First-principles data

compound  space group  system  theory  mean strain normal to the load axis [%]
Hg5 S1 Se1 Te3  R3m, No. 160  uniaxial strain ∥ [0001]: +1%  DFT (r2SCAN)  -0.304
ordered Zr0.25Ti0.75Te2  R-3m, No. 166  uniaxial strain ∥ [1-100]: -1%  r2SCAN+D3(BJ)  0.232
S5 Se1 Sn3  R3, No. 146  uniaxial strain ∥ [11-20]: -1.5%  r2SCAN+D3(BJ)  0.398
As1 Ca1 Cd1 H1  P6_3mc, No. 186  uniaxial strain ∥ [11-20]: +1%  DFT (r2SCAN)  -0.269
Sc3 Se1 Te2  P-3m1, No. 164  uniaxial strain ∥ [0001]: -3%  DFT (r2SCAN)  1.103
AcScTeO6  P312  +2% uniaxial strain along [0001]  hybrid DFT (HSE06)  -0.477
As5 B1 Ga2 In2  I-4m2, No. 119  uniaxial strain ∥ [110]: +3%  DFT (r2SCAN)  -0.881
Pt2 S4 Se2 Sn1  P3m1, No. 156  uniaxial strain ∥ [1-100]: -1.5%  r2SCAN+D3(BJ)  0.644
LiInTe2  P-3m1  +0.75% uniaxial strain along [11-20]  hybrid DFT (HSE06)  -0.229
In5AlAs6  P3m1  -2.25% uniaxial strain along [1-100]  DFT (r2SCAN)  0.610
Al1 Sb1 Te1 Zn1  R3m, No. 160  uniaxial strain ∥ [1-100]: +1%  DFT (r2SCAN)  -0.251
4H-Ge  -  uniaxial strain ∥ [11-20]: -0.8%  hybrid DFT (HSE06)  0.139
rutile SnO2  P4_2/mnm, No. 136  uniaxial strain ∥ [001]: -1%  DFT (r2SCAN)  0.353
LuScB2O6  R-3  +0.5% uniaxial strain along [0001]  hybrid DFT (HSE06)  -0.120
Ag1 Ga1 Te2  I-42d, No. 122  uniaxial strain ∥ [110]: -2.25%  hybrid DFT (HSE06)  0.709
AgZn2GaSe4  I-42m  +2.4% uniaxial strain along [110]  hybrid DFT (HSE06)  -0.766
ilmenite-type ZnSnO3  R-3  +1.2% uniaxial strain along [0001]  hybrid DFT (HSE06)  -0.234
Al2 As2 Ga1 P1  I-4m2, No. 119  uniaxial strain ∥ [001]: -1%  DFT (r2SCAN)  0.321
Li2InGaSe4  I-4  +3% uniaxial strain along [001]  DFT (r2SCAN)  -1.236
Ga2AlAsSb2  P3m1  +2.25% uniaxial strain along [0001]  DFT (r2SCAN)  -0.416
white tin (Sn)  -  uniaxial strain ∥ [110]: +3%  DFT (r2SCAN)  -0.892
cinnabar-phase CdTe  -  uniaxial strain ∥ [1-100]: -0.5%  DFT (r2SCAN)  0.157
InGaB2N4  I-42m  +1.6% uniaxial strain along [001]  DFT (r2SCAN)  -0.484
Ca1 F6 Mn1  R-3, No. 148  uniaxial strain ∥ [0001]: -3%  hybrid DFT (HSE06)  1.482